Simulation summary

At the HSE level, ordered Sr₀.₅Ca₀.₅Te₂ (P4/nbm) shows a ΔHf of -1.24 eV atom⁻¹. According to GGA-PBEsol, Ta5Nb2Ni6 (R-3m) has a ΔHf of -0.29 eV atom⁻¹. At the vdW-DF3-opt2 level, HfZrIr₂Sb₂ (P4̄2m) shows a ΔHf of -0.63 eV atom⁻¹. According to BEEF-vdW, AgTlS₂ (I4̄2d) has a ΔHf of -0.17 eV atom⁻¹. According to MACE-MPA-0 (machine-learned potential), CrNi2 (I4/mmm) has a ΔHf of 0.01 eV atom⁻¹. At the GAM level, BaPb₃Mg₂F₁₂ (Amm2) (remark: doubtful: it includes the strain energy of another functional's geometry) shows a ΔHf of -3.05 eV atom⁻¹. At the PET-OMat-S (machine-learned potential) level, SrCoRh₄P₂ (Immm) shows a ΔHf of -0.65 eV atom⁻¹. According to MS1, SnPt₂STe₄Se (Cm) (remark: doubtful: it includes the strain energy of another functional's geometry) has a ΔHf of -0.30 eV atom⁻¹.